Calculated properties

Compound & Symmetry & Theory & E_f [eV per atom] & experimental value \\
\hline
ScRh2Al3 & No. 123 & r2SCAN meta-GGA & -0.90 & - \\
Hg4O2BrF & No. 7 & r2SCAN+D4 & -0.66 & - \\
Rb2Ac2ZnTe5 & No. 12 & r2SCAN+rVV10 & -1.49 & - \\
WRe2B3 & No. 189 & r2SCAN meta-GGA & -0.18 & - \\
Sr2FeTaO6 & I4/m & r2SCAN+U & -3.02 & - \\
inverse perovskite Nd3PbN & - & DFT (PBE) & -0.85 & - \\
ScAgSn & Ima2 & r2SCAN meta-GGA & -0.49 & - \\
fluorite-type strontium difluoride & - & r2SCAN meta-GGA & -4.24 & formation enthalpy -289 kcal/mol (298 K) \\
Ba2CaUO6 & R-3 & r2SCAN meta-GGA & -3.39 & Ba2CaUO6 (perovskite type): formation enthalpy -3295.8 kJ/mol (298.15 K, solution calorimetry) \\
Eu2HF3 & No. 129 & r2SCAN meta-GGA & -3.23 & - \\
SrFe2OSe2 & Pmmn & r2SCAN meta-GGA & -1.38 & - \\
Au2WSe4 & No. 121 & HSE06+D3 & -0.07 & - \\